Simulation summary

## ordered PdTe1.25Se0.75 (R3)
DFT (PBEsol) results
density of states N(E) averaged over approximately E_F ± 0.4 eV: 0.539 states/eV per atom
formation energy referenced to the Pa-3 phases of PdTe2 and PdSe2: 5.061 meV per atom

## lithium fluoride, (110) facet, 4.3 Å slab
DFT (PBE) results
electron affinity (EA): 1.15 eV
expt.: LiF (Fm-3m): electron affinity = 1 eV (nanostructure, 15 nm nanocrystalline film on Si(001), not epitaxial, (e)

## delta-MoN (P63mc), neutral H interstitial, 32-atom cell
DFT (PBE) results
displacement d_max of the most displaced host atom: 0.114 Å

## Sn2GeSiO8 (C2/m)
DFT (PBEsol) results
CBM effective mass: 0.20 m0

## Na2LiF3 (P-3m1)
HSE06@PBE results
calculated smallest direct gap: 8.691 eV

## HfZr2CN2 (I4mm)
DFT (PBE) results
bulk modulus B_0: 246 GPa

## RuCuAl4 (R-3m), (11-20) surface, 4.1 Å film
DFT (r2SCAN) results
density of states N(E) averaged over approximately E_F ± 0.2 eV: 0.738 states/eV per atom

## ordered Si0.125Ge0.875 (R3)
rVV10 results
remark: doubtful: it includes the strain energy of another functional's geometry
alloy formation energy referenced to the Ia-3 phases of silicon and germanium: 16.17 meV per atom

## Zr2N (P42/mnm), Nb_Zr defect, Nb doping level: 25%
DFT (PBEsol) results
lattice parameter a: 5.297 Å
length of lattice vector c: 3.225 Å
mean distance between the dopant and its 3 nearest neighbours: 2.161 Å
atomic volume change ΔΩ/Ω_0: -4.270 %

## CoNiSi2 (P21)
SevenNet-0 (machine-learned potential) results
cell volume per atom: 11.2 Å3/atom

## Co2HfSi2 (I4/mmm), (100) surface, 3.7 Å film
optB86b-vdW results
electron work function: 4.82 eV

## silicon, (111) facet, film thickness: 6.3 Å, termination: H
RPBE results
remark: doubtful: it includes the strain energy of another functional's geometry
surface energy γ relative to the bulk crystal and gas-phase H2: 0.092 J/m²

## In6As5Sb (Cm), (010) facet, 13.1 Å slab
RPBE+D3 results
electron affinity (EA): 4.05 eV

## TiTaC (P3m1), (11-20) surface, 7.6 Å film
DFT (r2SCAN) results
density of states N(E) averaged over approximately E_F ± 0.2 eV: 0.658 states/eV per atom

## HfZrN2 (P-6m2), neutral N vacancy, 36-atom cell
DFT (PBE) results
density of states N(E) averaged over approximately E_F ± 0.4 eV: 0.270 states/eV per atom

## alpha-cristobalite gallium phosphate, (110) facet, 4.8 Å slab
DFT-LDA results
surface energy: 0.67 J/m²